DFT results

* Zr2Ru4SnGe in P4/mmm: r2SCAN+rVV10 shear modulus μ 115 GPa, modulus of elasticity 293 GPa
* Ba8O7 in Fm-3m: DFT-LDA volume 21.4 A^3/atom